r2SCAN predicts that Ag1 Hg1 Sb1 Sn1 Sr4 (P4/mmm) has a formation energy of -0.8 eV per atom.
the bands' velocities (r2SCAN, with PBEsol's spin-orbit correction) predicts that C2 La1 N2 Th3 (R$\bar{3}$m) (spin-orbit: if heavy) has a plasma energy in r2SCAN, with any correction for spin-orbit coupling of 3.64 eV.
r2SCAN predicts that ZnAl2GeN4 (P-42m) has a density of 4.76 g/cm³, an energy above competing phases of 39 meV/atom and a cohesive energy of 4.91 eV/atom.
HSE06 predicts that Ag3 Ir7 S12 (P$\bar{3}$1m) (spin polarisation off) has a theoretical band gap of 1.2 eV.
Boltzmann equation in r2SCAN+rVV10, with Au's mass set to 107.9 predicts that Al1 Au1 Ge1 Te4 (I$\bar{4}$) (temperature: 300, mass of: Au, mass: 107.9) has a share of the lattice thermal conductivity that is tunnelling between modes at 300 K by the Boltzmann equation in r2SCAN, with one element's mass changed of 2.98 %, a share of the heat-carrying phonons' scattering that is by four-phonon collisions at 300 K by the Boltzmann equation in r2SCAN, with one element's mass changed of 19.4 %, a free path beyond which half of the heat is carried at 300 K by the Boltzmann equation in r2SCAN, with one element's mass changed of 54.5 nm, a lattice thermal conductivity along a at 300 K by the Boltzmann equation in r2SCAN, with one element's mass changed of 2.09 W/(m K), a lattice thermal conductivity along b at 300 K by the Boltzmann equation in r2SCAN, with one element's mass changed of 2.09 W/(m K) and a lattice thermal conductivity along c at 300 K by the Boltzmann equation in r2SCAN, with one element's mass changed of 1.89 W/(m K).
HSE06 with spin-orbit coupling gives In3 Li3 Pd1 Pt3 Sn1 Ti4 (R3m) a theoretical band gap of 1.1 eV.
r2SCAN+rVV10 predicts that Pd3 Se4 (C2/m) has a bulk modulus of 88 GPa.
r2SCAN predicts that Sr2MgH4F2 (I4/mmm) has a formation energy of -1.6 eV per atom.
r2SCAN gives Ga1 In1 O6 Te1 (P4$_{2}$nm) (temperature: 300) a lattice thermal conductivity along c at 300 K by the Boltzmann equation in r2SCAN of 14.19 W/(m K).
r2SCAN predicts that a (110)-oriented surface of Er4 Ga1 Pt3 (Pmm2) has a surface energy of 1.2 J/m².
PBE0 gives Ba2 O16 Te7 (C2) a theoretical least direct gap of 4.86 eV, a theoretical band gap with spin-orbit coupling of 4.70 eV, a density of 5.09 g/cm³ and an energy above competing phases of 48 meV/atom.
B3LYP gives Ge3 Se4 Sn1 (R3) an electronic permittivity of 8.71, a lowest optical vibration at Γ of 43 cm⁻¹ and a highest vibration at Γ, with the longitudinal shift of 214 cm⁻¹.
r2SCAN+U gives Cu1 La1 O2 (Pa$\bar{3}$) a shear modulus of 38 GPa and a Young's modulus of 100 GPa.
Meep, on r2SCAN with the gap of HSE06 gives Mg3 N8 Sr4 Zn5 (P3m1) (gap: HSE06, wavelength: 193, period: 100, width: 30, height: 150) a wire-grid extinction ratio at 193 nm of 40.1 dB and a wire-grid transmittance at 193 nm of 29 %.
r2SCAN+rVV10 gives a (0001)-oriented surface of Ca1 Li4 O6 (P$\bar{6}$c2) a surface energy of 0.4 J/m².
r2SCAN gives Ga1 Ge2 (I4$_{1}$/amd) a shear modulus of 24 GPa and a Young's modulus of 63 GPa.
r2SCAN gives F1 H2 N1 Zn1 (Pna2$_{1}$) a theoretical band gap of 3.6 eV.
r2SCAN gives Cu1 Fe2 Mo3 N1 (Fd$\bar{3}$m) a volume of 12 Å³ per atom.
r2SCAN+U predicts that Fe3 Mg1 Na4 O16 P4 (P$\bar{1}$) has a bulk modulus of 96 GPa.
r2SCAN predicts that a (101)-oriented surface of B2 Be1 Ge1 N4 (I$\bar{4}$2m) has a surface energy of 2.6 J/m².
an optimally tuned hybrid (PBE-based) gives As5 Cd2 Ga4 In1 S5 Zn3 (Pmm2) a tuned share of exact exchange at short range of 28.8 % and a spread of the Wannier function that it's tuned on of 3.49 Å².
r2SCAN gives the (11-20) surface of SrGe8O2 (P-3m1) a surface energy of 1.0 J/m².
r2SCAN gives Hf1 O11 Ta2 Zr2 (C2) a volume of 14 Å³ per atom.
r2SCAN+rVV10 gives In1 Zn1 (R$\bar{3}$m) a density of 7.45 g/cm³, an energy above competing phases of 106 meV/atom, a cohesive energy of 2.06 eV/atom and a states at Fermi level of 0.31 per eV per atom.
r2SCAN gives YHfZr4GeNbO16 (P-42m) a density of 6.42 g/cm³, an energy above competing phases of 27 meV/atom and a cohesive energy of 7.13 eV/atom.
r2SCAN predicts that the (10-14) surface of Y3Zn2Al2Si4 (P63/mmc) has a surface energy of 1.3 J/m².
r2SCANh predicts that Bi3 Nb2 O11 Sr1 Te1 Y1 (P2$_{1}$) has a formation energy of -2.4 eV per atom.
r2SCAN predicts that ZnBe2O3 (I-4m2) has a volume of 8 Å³ per atom.
r2SCAN predicts that Hf4 N6 Zr1 (Cmcm) has a width of the hyperbolic range of photon energy of 0.28 eV, a chroma C* of 10, a lightness L* of 49, a redness a* of 10, a yellowness b* of -2 and a least plasma energy over polarisations of 2.60 eV.
r2SCAN gives a (010)-oriented surface of O5 V1 Y2 (Pnma) a surface energy of 1.1 J/m².
Boltzmann equation in r2SCAN gives Nb2 O12 Sr2 Th1 W1 (C2/c) (temperature: 600) a mean width of the phonons, as a share of their frequency, at 600 K by the Boltzmann equation in r2SCAN of 10.33 %.
DD-RSH-CAM with spin-orbit coupling gives Bi1 Nb1 O8 Se2 (Aem2) a theoretical excess of the least direct gap over the band gap by DD-RSH-CAM of 0.28 eV.